{"compound": "gas-phase addition reaction of OsO4 with H2S giving OsO3(OH)(SH)", "method": "ωB97X-D3(BJ)", "Hirshfeld charge of Os in the first reactant [e]": 0.97, "d(H–S) of the reacting bond in the second reactant [angstrom]": 1.34, "Mayer bond index for the H-S bond that reacts in the second reactant": 0.99}